DFT results

Formula & Space group & Method & Result \\
\hline
tetragonal Bi₂BrO₄Yb & P4/mmm, no. 123 & r2SCAN and PBEsol+U & highest polar longitudinal frequency 529 cm-1 \\
monoclinic O₈Pb₂TeU & P2₁/c, no. 14 & r2SCAN meta-GGA & formation energy -1.97 eV/atom \\